Calculated properties

CaTiO₃ in the perovskite structure with 1 Y and 1 F substituting for Ti and O, respectively, per 8 f.u. (lowest in energy of the arrangements tried, cell shape and volume relaxed, space group P1) was studied in DFT-PBEsol (remark: not checked against measurements), where its lowest optical phonon frequency ω(Γ) for the 40-atom cell with no LO-TO correction equals 85 cm⁻¹ and its highest optical phonon frequency at q = 0 (40-atom cell, no non-analytical correction) equals 798 cm⁻¹.

Within DFT-PBEsol, Er-doped rutile TiO₂ with 2 Er replacing Ti and 1 O vacancy per 12 formula units (cell relaxed to zero stress, most favorable configuration found, in space group Pm) (remark: not checked against measurements; the rutile cell can't hold a distortion that may lower it; its symmetry isn't settled) is found to have a lowest optical phonon frequency ω(Γ) for the 35-atom cell with no LO-TO correction of 12 cm⁻¹ and a highest optical phonon frequency at q = 0 (35-atom cell, no non-analytical correction) of 832 cm⁻¹.

the Sr₃Ti₂O₇ member of the Ruddlesden-Popper homologous series ((001) film, +0.5% epitaxial strain, I4/mmm structure) was studied in DFT-PBEsol (remark: not checked against measurements), where its lowest optical phonon frequency ω(Γ) for the 24-atom cell with no LO-TO correction equals 39 cm⁻¹ and its highest optical phonon frequency at q = 0 (24-atom cell, no non-analytical correction) equals 802 cm⁻¹.

TiO₂ in the anatase structure ((112) film, +1% epitaxial strain, C2/c structure) was studied in DFT-PBEsol (remark: not checked against measurements), where its lowest optical phonon frequency ω(Γ) for the 24-atom cell with no LO-TO correction equals 70 cm⁻¹ and its highest optical phonon frequency at q = 0 (24-atom cell, no non-analytical correction) equals 799 cm⁻¹.

rutile TiO₂ with 1 Ti replaced by Sc and 1 O by F in a supercell of 8 formula units (lowest-energy atomic arrangement found, Imm2 after optimization at zero stress) was studied in DFT-PBEsol (remark: not checked against measurements), where its lowest optical phonon frequency ω(Γ) for the 24-atom cell with no LO-TO correction equals 62 cm⁻¹ and its highest optical phonon frequency at q = 0 (24-atom cell, no non-analytical correction) equals 794 cm⁻¹.

Within DFT-PBEsol, the perovskite polymorph of PbTiO₃ ((001) film, -2% epitaxial strain, P4mm structure) (remark: not checked against measurements) is found to have a lowest optical phonon frequency ω(Γ) for the 20-atom cell with no LO-TO correction of 49 cm⁻¹ and a highest optical phonon frequency at q = 0 (20-atom cell, no non-analytical correction) of 818 cm⁻¹.

a (001) superlattice of rock-salt MgO and BeO (3 and 1 cation planes in turn, stress-free, space group P21) was studied in DFT-PBEsol (remark: not checked against measurements; functionals give different space groups), where its lowest optical phonon frequency ω(Γ) for the 16-atom cell with no LO-TO correction equals 179 cm⁻¹ and its highest optical phonon frequency at q = 0 (16-atom cell, no non-analytical correction) equals 862 cm⁻¹.

aluminum-doped TiO₂ anatase with interstitial lithium (2 Al in place of Ti and 2 Li_int in 8 formula units) (energetically most favorable arrangement found, stress-free cell (P4̄m2)) was studied in DFT-PBEsol (remark: not checked against measurements), where its lowest optical phonon frequency ω(Γ) for the 26-atom cell with no LO-TO correction equals 52 cm⁻¹ and its highest optical phonon frequency at q = 0 (26-atom cell, no non-analytical correction) equals 806 cm⁻¹.

Be-alloyed rock-salt MgO containing 1 Be in place of Mg per 16 formula units (pseudomorphic (001) layer on VN, Cm symmetry) was studied in DFT-PBEsol (remark: not checked against measurements), where its lowest optical phonon frequency ω(Γ) for the 32-atom cell with no LO-TO correction equals 150 cm⁻¹ and its highest optical phonon frequency at q = 0 (32-atom cell, no non-analytical correction) equals 670 cm⁻¹.

Within DFT-PBEsol, the perovskite polymorph of SrZrO₃ ((111) thin film at a biaxial misfit strain of 0%, Pnma symmetry) (remark: not checked against measurements) is found to have a lowest optical phonon frequency ω(Γ) for the 20-atom cell with no LO-TO correction of 94 cm⁻¹ and a highest optical phonon frequency at q = 0 (20-atom cell, no non-analytical correction) of 775 cm⁻¹.

the rutile modification of TiO₂ ((100) film clamped to the lattice of IrO2, space group Pnn2) was studied in DFT-PBEsol (remark: not checked against measurements), where its lowest optical phonon frequency ω(Γ) for the 24-atom cell with no LO-TO correction equals 70 cm⁻¹ and its highest optical phonon frequency at q = 0 (24-atom cell, no non-analytical correction) equals 842 cm⁻¹.

Within DFT-PBEsol, Hf-substituted perovskite SrTiO₃ (1 Hf on Ti sites per 4 formula units) ((110) layer biaxially strained by +2%, P1 space group) (remark: not checked against measurements; for one orientation of the dopants) is found to have a lowest optical phonon frequency ω(Γ) for the 20-atom cell with no LO-TO correction of 38 cm⁻¹ and a highest optical phonon frequency at q = 0 (20-atom cell, no non-analytical correction) of 804 cm⁻¹.

Within DFT-PBEsol, a rutile cell of 8 TiO₂ formula units with 2 Ti replaced with Mg and 2 O atoms removed (lowest in energy of the arrangements tried, cell shape and volume relaxed, space group P1) (remark: not checked against measurements; the rutile cell is probably only metastable) is found to have a lowest optical phonon frequency ω(Γ) for the 22-atom cell with no LO-TO correction of 86 cm⁻¹ and a highest optical phonon frequency at q = 0 (22-atom cell, no non-analytical correction) of 868 cm⁻¹.

Within DFT-PBEsol, SrTiO₃ in the perovskite structure with 1 In and 1 F substituting for Ti and O, respectively, per 8 f.u. (lowest in energy of the arrangements tried, cell shape and volume relaxed, space group P1) (remark: not checked against measurements) is found to have a lowest optical phonon frequency ω(Γ) for the 40-atom cell with no LO-TO correction of 54 cm⁻¹ and a highest optical phonon frequency at q = 0 (40-atom cell, no non-analytical correction) of 819 cm⁻¹.

Within DFT-PBEsol, the perovskite polymorph of KTaO₃ ((001) film, -1% epitaxial strain, P4mm structure) (remark: not checked against measurements) is found to have a lowest optical phonon frequency ω(Γ) for the 20-atom cell with no LO-TO correction of 70 cm⁻¹ and a highest optical phonon frequency at q = 0 (20-atom cell, no non-analytical correction) of 947 cm⁻¹.

rutile TiO2 with 1 Al for Ti and 1 interstitial H in 8 formula units (lowest arrangement found, (110) film clamped to the lattice of IrO2, space group P1) was studied in DFT-PBEsol (remark: not checked against measurements), where its lowest optical phonon frequency ω(Γ) for the 25-atom cell with no LO-TO correction equals 67 cm⁻¹ and its highest optical phonon frequency at q = 0 (25-atom cell, no non-analytical correction) equals 3171 cm⁻¹.